Within PET-MAD-S 1.6 (machine-learned potential), the Ti-Al compound Ti5Al (Cmmm) (-1.6% biaxial strain in the (001) plane) is found to have an E_strain of 3.482 meV/atom and a mean in-plane normal stress in the tension-positive convention of -1.982 GPa. the Ta-Al compound Ta6Al7 (R-3m) (-2% uniaxial strain along [11-20]) was studied in PET-OMat-S (machine-learned potential), where its E_strain equals 5.078 meV/atom and its applied uniaxial stress (σ > 0 for tension) equals -5.109 GPa. Within GGA-PBEsol, X2-yttrium monosilicate (+1.5% biaxial strain in the (010) plane, other dimensions held) is found to have an E_strain of 4.506 meV/atom and a mean in-plane normal stress in the tension-positive convention of 3.881 GPa. Ge4SSeSn4Te6 (P-1) (+2.4% biaxial strain in the (001) plane, other dimensions held) was studied in PET-MAD-S 1.6 (machine-learned potential), where its E_strain equals 10.56 meV/atom and its mean in-plane normal stress in the tension-positive convention equals 2.356 GPa.